Compound  Space group  System  Theory  Work function φ [eV]
(121) intermetallic MgZn3Ga2 surface  Immm  terminated by Zn over Zn and 2 Ga  r²SCAN  4.27
(001) D022 Mn3Ge surface  -  terminated by MnGe over 2 Mn  r²SCAN  3.99
RhSi  P21/c  (010) surface, ending in RhSi over RhSi  r²SCAN  4.52
Zr4GaSi (zirconium gallium silicide)  I422  (100) surface, terminated by half a layer of GaSi over 2 Zr  r²SCAN  3.91